DFT results

1. ScHfAu4 (P4/mmm): r2SCAN+D3(BJ) density of states within about 0.2 eV of the Fermi level 0.236 states/eV per atom
2. Ir3Cu2(10-11) surface (R-3m, no. 166), 9.2 Å thick layer: r2SCAN density of states within about 0.2 eV of the Fermi level 1.090 states/eV per atom